CaPtAu2 (P4/mmm) by r2SCAN meta-GGA -> unit cell dimension a 4.192 Å, lattice constant c 4.158 Å, mass per unit volume 14.30 g/cc, average nearest-neighbor distance ⟨d_NN⟩ 2.952 Å
V10CrMo (C2/m) by HSE06 hybrid DFT (remark: doubtful: it relaxed to a cell whose proportions differ from the given one's by over 8%) -> ΔH_f 0.03 eV/atom
In₄BAs₃Sb₂ (Cm, monoclinic) by HSE06 hybrid DFT -> calculated E_gap 0.28 eV
Ag₄S₃O₃ (P1, triclinic), +2% (100) biaxial strain by r2SCAN meta-GGA -> maximum first-shell bond length around silver 2.364 Å, out-of-plane strain normal to (100) -3.645 %
Au₂CuAl₃ (P3̄m1, trigonal) by r2SCAN meta-GGA -> calculated E_gap 0.00 eV
HfTi₂Fe₆Sn₃ (Immm, orthorhombic) by HSE06 hybrid DFT -> formation energy referenced to the Fm3̄m phases of TiFe₂Sn and HfFe₂Sn 9.697 meV atom⁻¹
VGa3 (I4/mmm) by HSE06 hybrid DFT -> bulk elastic modulus 132 GPa
Ba2Cu2STeSe (Cm), -1% biaxial strain in the (001) plane by r2SCAN meta-GGA -> strain energy E_s 1.193 meV atom⁻¹, average of the two in-plane principal stresses (tension taken as positive) -0.746 GPa
AuAlSeS (Pma2, orthorhombic) by r2SCAN+rVV10+SOC -> electron effective mass 0.38 m_e
GaPSe₄ (P4̄2c, tetragonal) by GLLB-SC -> electron effective mass 0.93 m_e
Hg₂AsI₂ (P1̄, triclinic) by DFT-LDA -> average volume per atom 27.9 A^3/atom
Sb₄GaNAs₄ (I4̄, tetragonal) by PET-OMAD-S (machine-learned potential) (remark: without LO-TO splitting) -> highest Γ-point phonon frequency 370 cm⁻¹
V3W5 (Im-3m) by PET-OMAD-S (machine-learned potential) (remark: without LO-TO splitting) -> highest Γ-point phonon frequency 294 cm⁻¹
Sc₂AlN₃ (P3̄m1, trigonal) by rev-vdW-DF2 -> second-order elastic constant C33 476.0 GPa, second-order elastic constant C44 141.4 GPa, Voigt-Reuss-Hill Poisson ratio ν_VRH 0.214, polycrystalline longitudinal elastic wave velocity v_l 9.930 km s⁻¹, S-wave velocity of the polycrystalline material 5.991 km s⁻¹, Debye temperature from elastic constants 903.9 K
calcium trisulfide (Aea2, orthorhombic), -0.75% (001) biaxial strain by DFT (PBEsol) -> calculated E_gap 0.68 eV
TiNi₃ (Pm3̄m, cubic), at the lattice parameters of TiRh₃ by DFT (PBEsol) -> calculated E_gap 0.00 eV
Hf₂C (R3̄m, rhombohedral) by v2-sregTM -> near-Fermi-level density of states (DOS, window half-width ≈ 0.2 eV) 0.589 states/eV per atom, average Fermi velocity 3.806 10⁵ m/s
Ti₂NbAl₅ (I4/mmm, tetragonal) by DFT (PBEsol) -> second-order elastic constant C33 204.6 GPa, second-order elastic constant C44 110.4 GPa, Voigt-Reuss-Hill Poisson ratio ν_VRH 0.237, polycrystalline longitudinal elastic wave velocity v_l 7.370 km s⁻¹, S-wave velocity of the polycrystalline material 4.325 km s⁻¹, Debye temperature from elastic constants 570.4 K
RbAgS (P4/nmm, tetragonal) by HSE06 hybrid DFT -> calculated smallest direct gap 1.632 eV
CaCdF₄ (I4₁/amd, tetragonal), at the lattice parameters of CaZnF₄ by r2SCAN meta-GGA -> static k value 6.8
Ga₅AlP₆ (C222, orthorhombic) by HSE06 hybrid DFT -> calculated E_gap 2.29 eV
FrInTe₂ (P6₃/mmc, hexagonal) by r2SCAN+SOC -> electron effective mass 0.32 m_e
PdAgC2 (P63/mmc) by MACE-MPA-0 (machine-learned potential) (remark: doubtful: it relaxed to a cell whose proportions differ from the given one's by over 8%) -> average volume per atom 13.7 A^3/atom
Ba₄AsSe₂I (P2/m, monoclinic) by DFT-LDA (remark: doubtful: it includes the strain energy of another functional's geometry) -> ΔH_f -1.78 eV/atom